First-principles data

With DFT-PBE, we obtain for ZnMgO2 (#123) a static relative permittivity of 17.8. Calculations on the neutral point defect V_Zn (4-fold site) in Zn2Ni3O8 (#186) (26-atom host supercell, chemical potentials taken from the elemental phases) with LAK (remark: doubtful: it includes the strain energy of another functional's geometry) yield a formation enthalpy of 5.77 eV. Calculations on the (0001) face of low quartz (SiO2) (7.3 Å slab) with DFT (LDA) yield an EA of 4.79 eV. In the lab, SiO2 (phase not stated) shows an electron affinity of 0.9 eV. Calculations on the point defect F_O in ReBaO3 (#221) (site fraction 1/24) with DFT-PBEsol yield a near-Fermi-level density of states (DOS, window half-width ≈ 0.4 eV) of 0.556 states/eV per atom. With DFT (r2SCAN), we obtain for a VHfO4(110) slab (#109) (7.1 Å slab) a largest atomic spin magnetic moment of 1.586 μB. Calculations on PbSi2N4 (#122) with mBJ (remark: doubtful) yield a calculated largest Eg near the Fermi energy of 1.466 eV. With DFT-PBE, we obtain for Al8As3PSb4 (#119) an E_f of -0.32 eV per atom. With SevenNet-0+D3(BJ) (machine-learned potential), we obtain for the neutral point defect Ga_Al in AlGaSc2N4 (#82) (32-atom host supercell, chemical potentials taken from the elemental phases) a formation enthalpy of 1.88 eV. With DFT (r2SCAN), we obtain for a rock salt SrSe(110) slab (#225) (6.6 Å slab) an ionization potential of 3.90 eV. With DFT (r2SCAN), we obtain for the neutral point defect Te_i in 1T-PtTe2 (supercell size: 27 atoms) a max. displacement of host atoms of 2.231 Å. With PBE+D3, we obtain for Sn substituting for Ga (site 4 of 4) in Ga4Se3S (P3m1) (1 in 16) (remark: doubtful) a calculated largest Eg near the Fermi energy of 0.280 eV. Calculations on an alpha-PbO2-type SnO2(001) slab (10.6 Å slab) with DFT (r2SCAN) yield an ionization potential of 7.64 eV. As measured, SnO2 (P42/mnm) has an ionisation energy of 8.6 eV. With hybrid DFT (HSE06), we obtain for the (110) face of roquesite (InCuS2) (9.9 Å slab) an ionization potential of 5.86 eV. In experiments on InCuS2 (I-42d), the ionisation energy is 5.05 eV. With rev-vdW-DF2, we obtain for the neutral point defect W_Mo in MoWSeTe3 (#156) (24-atom host supercell, chemical potentials taken from the elemental phases) a formation enthalpy of 0.60 eV. With PET-MAD-S 1.6 (machine-learned potential), we obtain for a NbTiN2(001) slab (#141) (4.3 Å slab) an E_surf of 1.12 J m⁻². With DFT-PBEsol, we obtain for GaBP2 (Pmc21) a Hill shear modulus of 85.36 GPa and a VRH Young's modulus of 206.1 GPa.